With r2SCAN, we obtain for Mg5ZnO6 (C2/m) (remark: without LO-TO splitting) a highest zone-center phonon of 575 cm-1.

Calculations on Ca3Ni3PdO8 (R-3m) with r²SCAN+U (remark: without LO-TO splitting) yield a highest zone-center phonon of 538 cm-1.

Calculations on Al2WO6 (P-31m) with r2SCAN (remark: without LO-TO splitting) yield a highest zone-center phonon of 879 cm-1.

With r²SCAN+rVV10, we obtain for KNdTe4 (P4/nbm) (remark: without LO-TO splitting) a highest zone-center phonon of 181 cm-1.

With r2SCAN, we obtain for SrGa2S4 (strontium gallium sulfide) (I422) (remark: without LO-TO splitting) a highest zone-center phonon of 402 cm-1.

Calculations on Ti2Ni-type Mg2Pd with r2SCAN (remark: without LO-TO splitting) yield a highest zone-center phonon of 305 cm-1.

With r2SCAN, we obtain for half-Heusler LuNiSb (F-43m) (remark: without LO-TO splitting) a highest zone-center phonon of 189 cm-1.

With r²SCAN+U, we obtain for AgCuNi2F8 (Cmmm) (remark: has imaginary modes; without LO-TO splitting) a highest zone-center phonon of 498 cm-1.

With r²SCAN+U, we obtain for Cs2CoSiO4 (Cmc21) (remark: without LO-TO splitting) a highest zone-center phonon of 968 cm-1.

Calculations on BaRu3O9 (P21/m) with r2SCAN (remark: has imaginary modes; without LO-TO splitting) yield a highest zone-center phonon of 723 cm-1.

Calculations on CaY2F8 (Fmm2) with r2SCAN (remark: without LO-TO splitting) yield a highest zone-center phonon of 496 cm-1.

With r2SCAN, we obtain for Ta2FeB2 (P4/mbm) (remark: without LO-TO splitting) a highest zone-center phonon of 746 cm-1.

Calculations on MgGa2Te2Se2 (P1) with r²SCAN+rVV10 (remark: without LO-TO splitting) yield a highest zone-center phonon of 286 cm-1.

With r2SCAN, we obtain for La2P4O13 (lanthanum tetraphosphate) (C2/c) (remark: without LO-TO splitting) a highest zone-center phonon of 1281 cm-1.

With r²SCAN+U, we obtain for Ca2TiWO6 (P21/c) (remark: without LO-TO splitting) a highest zone-center phonon of 755 cm-1.

With r²SCAN+rVV10, we obtain for K2PtSe2 (Immm) (remark: without LO-TO splitting) a highest zone-center phonon of 219 cm-1.

Calculations on AcOBr (actinium oxybromide) (P4/nmm) with r2SCAN (remark: without LO-TO splitting) yield a highest zone-center phonon of 430 cm-1.

With r²SCAN+rVV10, we obtain for CmHCl2 (R3m) (remark: without LO-TO splitting) a highest zone-center phonon of 1214 cm-1.

With r2SCAN, we obtain for Ca4O(PO4)2 (P21) (remark: without LO-TO splitting) a highest zone-center phonon of 1133 cm-1.

With r2SCAN, we obtain for rhombohedral trinickel carbide (remark: without LO-TO splitting) a highest zone-center phonon of 687 cm-1.

With r2SCAN, we obtain for MgScGaO4 (Imma) (remark: without LO-TO splitting) a highest zone-center phonon of 711 cm-1.

Calculations on Ba2SrAs2 (P21/c) with r²SCAN+rVV10 (remark: without LO-TO splitting) yield a highest zone-center phonon of 190 cm-1.

Calculations on Bi3InTe6 (R3m) with r²SCAN+rVV10 (remark: without LO-TO splitting) yield a highest zone-center phonon of 153 cm-1.

Calculations on NbO2 (niobium(IV) oxide) (I41/a) with r2SCAN (remark: without LO-TO splitting) yield a highest zone-center phonon of 768 cm-1.